| Crystal | Symmetry | expt. | Functional | Result |
|---|---|---|---|---|
| Cd1 Co1 Gd4 | F-43m, No. 216 | - | r²SCAN | formation enthalpy -0.2 eV per atom |
| Ca2LaAg3 | Cmmm | - | r²SCAN | Vzz at the Ca nucleus -0.01 ×10²¹ V/m²; Vzz at the La nucleus 4.34 ×10²¹ V/m²; (Vxx − Vyy)/Vzz at the La site 0.34; La NQCC (absolute value) 21.6 MHz; highest NQR transition frequency for La 4.58 MHz |
| Ba6 Br2 H1 N3 | P-3m1, No. 164 | - | r2SCAN+rVV10 | effective mass of electrons in the (001) plane 0.63 mₑ; conduction-band effective mass along c 0.85 mₑ |
| As1 Cl6 Rb1 | F-43m, No. 216 | - | r2SCAN+rVV10 | CBM effective mass 0.53 mₑ |
| ZnAs2 (zinc diarsenide) | P43212, No. 96 | ZnAs2 (monoclinic, P21/c): electron mass = 0.35 m_e | r²SCAN | effective mass of electrons in the (001) plane 0.52 mₑ; conduction-band effective mass along c 1.4 mₑ |
| C15H16F3NO4 | P-1, No. 2 | - | r2SCAN+rVV10 | mean atoms-in-molecules (AIM) basin volume for C 8.5 Å3; mean atoms-in-molecules (AIM) basin volume for H 6.2 Å3; mean atoms-in-molecules (AIM) basin volume for O 15.0 Å3; mean atoms-in-molecules (AIM) basin volume for N 12.8 Å3; mean atoms-in-molecules (AIM) basin volume for F 15.6 Å3 |
| Br2 Cl6 Ga2 Mn1 | C2/m, No. 12 | - | r2SCAN+U+rVV10 | electron mass in a direction 11° away from the perpendicular to the b–c plane 0.42 mₑ; electron effective mass along a direction 11° from [001] 0.75 mₑ; me* along b 0.77 mₑ |
| Au1 La2 Mn1 N1 | P4/mmm, No. 123 | - | r²SCAN | N(EF) including spin-orbit coupling 0.59 per eV per atom |
| Ga2 Ti1 V1 | P4/mmm, No. 123 | - | r²SCAN | R(450 nm) 48 %; R(550 nm) 48 %; R(633 nm) 49 %; R(650 nm) 49 % |
| Mg1 Mn1 Sb1 | Pnma, No. 62 | - | r²SCAN | ⟨q_Bader⟩(Mg) 1.55 e; ⟨q_Bader⟩(Mn) 0.20 e; ⟨q_Bader⟩(Sb) -1.76 e |
| Zr4AlSnN2 | P-6m2 | - | r²SCAN | dip position in the reflection spectrum 670 nm; R at the reflectance dip 49 % |
| Ag2 Cl6 Pu1 | P42/mnm, No. 136 | - | r2SCAN+U | formation enthalpy -1.4 eV per atom |
| Ca3Mg7Zn4 | C2/m | - | r²SCAN | unscreened plasma energy of the conduction electrons 4.83 eV; lowest bare plasma energy over all polarisations 3.94 eV; lowest plasmon energy 10.93 eV; Q_LSP (−ε′/ε″) at 633 nm 1.7; opaque-surface solar absorptance α_sol 21 %; visible light transmission (VLT) through a 10 nm film 36 % |
| F6 Na1 Pd1 | R-3, No. 148 | - | r²SCAN | saturation magnetic polarisation Js 0.11 T; spin polarisation at the Fermi level -100 % |
| Be3 Ta1 | R-3m, No. 166 | - | r²SCAN | mean atoms-in-molecules (AIM) basin volume for Ta 16.9 Å3; mean atoms-in-molecules (AIM) basin volume for Be 8.2 Å3 |
| C14H9ClN2O2 | P21 | - | r2SCAN+rVV10 | shear modulus of elasticity 4.2 GPa; Young's modulus E 11.4 GPa; ν 0.34; ρ 1.58 g/cm3; bulk modulus B 11.3 GPa; universal anisotropy factor AU 7.9 |